Simulation summary

CCSD(T) embedded in MP2 run on H2O/Si(100) (Si–Si dimer site, strain ε = +1%) finished: binding energy of the undissociated molecule = 0.553 eV, H-transfer barrier = 0.201 eV, BE of the dissociated adsorbate = 2.85 eV, energy released on dissociation = 2.30 eV